Computed values

The (100) surface plane of Y3AsS2 [Immm] (3.9 Å slab) was studied in HSE06 hybrid DFT, where its electron work function equals 2.65 eV. A 2D slab of Nb2Se3 [P3m1] (2-layer slab) was studied in r2SCAN meta-GGA (remark: doubtful), where its electron work function equals 5.30 eV. Within vdW-DF3-opt2, the (10-10) surface plane of Ru3Nb2Ti [P-3m1] (3.8 Å slab) is found to have an electron work function of 4.23 eV. Within rVV10, a 2D slab of Sn2VTiS8 [P2/m] (1 monolayer) (remark: doubtful: the cells may differ in a second way, such as a distortion that only some of them made, so their differences needn't come from the stated change) is found to have an electron work function of 6.29 eV. Within HSE03, the (111) surface of Cs2WBr6 [Fm-3m] (12.2 Å film) is found to have an electron work function of 4.20 eV. Within vdW-DF2, a 2D slab of VMoTe4 [Cm] (1 monolayer) (remark: doubtful) is found to have an electron work function of 4.88 eV. The (110) surface plane of CuAu2Pd2 [C2/m] (7.1 Å slab) was studied in optB88-vdW, where its electron work function equals 5.16 eV. The (110) surface of TaNb2Al [P4/mmm] (11.9 Å film) was studied in rev-vdW-DF2, where its electron work function equals 5.04 eV. Within AM05, the (100) surface plane of ZnMgSrGe2 [I-4m2] (6.6 Å slab) is found to have an electron work function of 3.22 eV. Within HSE06 hybrid DFT, the (100) surface of La4Pd2Ag5 [P2/m] (7.4 Å film) is found to have an electron work function of 3.68 eV. The (110) surface plane of GaRh2V [P4/mmm] (5.9 Å slab) was studied in HSE06 hybrid DFT, where its electron work function equals 4.62 eV. The (11-20) surface plane of SnPdAg2 [P-6m2] (6.0 Å slab) was studied in DFT (PBEsol), where its electron work function equals 4.40 eV. The (110) surface plane of Ag3NiHf2 [P4mm] (7.2 Å slab) was studied in r2SCAN meta-GGA, where its electron work function equals 4.40 eV. The (110) surface plane of Ir2MnHf [Fm-3m] (8.9 Å slab) was studied in r2SCAN+rVV10, where its electron work function equals 4.58 eV. The (010) surface plane of NiCo8Fe2Mn [Cmm2] (5.2 Å slab) was studied in r2SCAN meta-GGA, where its electron work function equals 4.52 eV. Within EV93, the (11-20) surface of WN2 [P6422] (12.6 Å film) is found to have an electron work function of 4.88 eV.